r2SCAN meta-GGA predicts that a (111) slab of cubic InPd₃ in No. 221 (top layer InPd3, then InPd3) has a mean tensile surface stress (τ_11 + τ_22)/2 of 1.8 N/m.

r2SCAN meta-GGA predicts that a (0001) slab of α2-GaTi₃ (top layer GaTi3, then GaTi3) has a mean tensile surface stress (τ_11 + τ_22)/2 of 1.4 N/m.

r2SCAN meta-GGA predicts that a (11-20) slab of rhombohedral Al₈Cr₅ in No. 160 (top layer Al, then Cr₂Al₃) has a mean tensile surface stress (τ_11 + τ_22)/2 of 1.0 N/m.

r2SCAN meta-GGA predicts that a (101) slab of tetragonal Co₂HfSi₂ in No. 139 (top layer Si, then Co) has a mean tensile surface stress (τ_11 + τ_22)/2 of 3.0 N/m.

r2SCAN meta-GGA gives a (10-11) slab of rhombohedral Mg₃OSc₆ in No. 166 (top layer a half-occupied layer of O, then ScMg₂) a mean tensile surface stress (τ_11 + τ_22)/2 of -0.1 N/m.

r2SCAN meta-GGA gives a (100) slab of orthorhombic GdIn₂Rh in No. 63 (top layer GdIn2Rh, then GdIn2Rh) a mean tensile surface stress (τ_11 + τ_22)/2 of 1.6 N/m.

r2SCAN meta-GGA gives a (010) slab of orthorhombic O₂Ta in No. 61 (top layer a half-occupied layer of O, then Ta, O, O, Ta, 2 O and Ta) a mean tensile surface stress (τ_11 + τ_22)/2 of -3.3 N/m.

r2SCAN meta-GGA predicts that a (10-1) slab of monoclinic NiPdSi₂ in No. 11 (top layer Si, then Si and NiPd) has a mean tensile surface stress (τ_11 + τ_22)/2 of 3.1 N/m.